Computed values

Ag3F7Ge (space group #160) by BEEF-vdW (remark: doubtful: it includes the strain energy of another functional's geometry) => ΔH_f -1.63 eV per atom
Br4C4S3 (space group #2), -0.75% biaxial strain in the (010) plane by HSE06+D3 (remark: doubtful) => hole effective mass m_h* harmonically averaged over directions 3.385 m_e